Calculated properties

Within PW6B95-D3(BJ)//ωB97X-D3(BJ), the reactant complex of the gas-phase reaction MoOCl4 + Si(OH)(CH3)(OSiH3)2 → MoO(OSi(CH3)(OSiH3)2)Cl3 + HCl (singlet; second reactant: a molecular model of a silanol beside a methyl; surface modeled: a low-k organosilicate) (remark: not checked against measurements) is found to have a ΔH(298 K) relative to separated reactants of -71.8 kJ mol⁻¹.

Within PBE0-D3(BJ)//ωB97X-D3(BJ), an intermediate species in the vapor-phase ligand exchange of GaF3 with Al(CH3)2Cl producing GaClF2 and Al(CH3)2F (spin multiplicity 1, containing both the breaking and the forming bonds) (remark: not checked against measurements) is found to have a ΔH(298 K) relative to separated reactants of -185.9 kJ mol⁻¹.

the reactant complex of the gas-phase reaction Ru(dmbd)(CO)2 + cyclo[NHSiH2NHSiH2] → RuH(cyclo[NSiH2NHSiH2])(dmbd)(CO)2 (singlet; second reactant: a molecular model of a silazane ring of two Si; surface modeled: silicon nitride; dmbd: 2,3-dimethylbutadiene) was studied in PW6B95-D3(BJ)//ωB97X-D3(BJ) (remark: not checked against measurements; a structure keeps a stray imaginary mode), where its ΔH(298 K) relative to separated reactants equals -115.8 kJ mol⁻¹.

an intermediate of the gas-phase reaction RuO4 + Si(NH2)3 → RuO3 + Si(O)(NH2)3 (doublet, with both the old and the new bonds; second reactant: a molecular model of a K centre, which is a threefold Si with an unpaired electron; surface modeled: silicon nitride) was studied in ωB97M-V//ωB97X-D3(BJ) (remark: not checked against measurements), where its ΔH(298 K) relative to separated reactants equals -423.1 kJ mol⁻¹.